DFT results

CaYPS [R3m, no. 160]; r²SCAN; harmonic average of the effective mass of holes over crystal directions 0.478 m₀; G$_{VRH}$ 50.15 GPa; E$_{VRH}$ 121.6 GPa; elastic constant C$_{11}$ 138.7 GPa; elastic constant C$_{12}$ 35.81 GPa; elastic constant C$_{13}$ 40.58 GPa
Ta2AuAl [Immm], Pt substituting for Au, 1 in 9; SevenNet-l3i5 (machine-learned potential) (remark: doubtful: it relaxed to a cell whose proportions differ from the given one's by over 8%); ΔE$_{sub}$ -0.84 eV
Cd$_3$S$_2$Se [R3, no. 146]; r²SCAN; unit-cell parameter a 7.317 Å; cell length c 20.63 Å
InGa$_2$AlAs$_4$ [I-42m, no. 121], Pb at the Ga position, 1 in 10; r²SCAN; unit-cell parameter a 5.824 Å; cell length c 11.63 Å; mean distance between the dopant and its 4 nearest neighbours 2.765 Å; relative change in mean atomic volume 2.297 %
Ca2AgAl7 [P4mm], neutral Al-on-Ag antisite, 40-atom cell, from the pure elements; HSE06 (remark: doubtful: it includes the strain energy of another functional's geometry); energy of formation 0.48 eV
MgTiPdIn [P4mm], neutral Mg vacancy, 32-atom cell; HSE06; density of states within about 0.4 eV of the Fermi energy 0.500 states/eV per atom
Sc2InN3 [Pmmn], (010) surface, 9.1 Å film; HSE06; electron affinity 2.21 eV
Y$_9$Al$_3$N$_2$ [P-3m1, no. 164], neutral Al antisite on the N site, 28-atom cell, from the pure elements; PET-MAD-S 1.6 (machine-learned potential); energy of formation 7.66 eV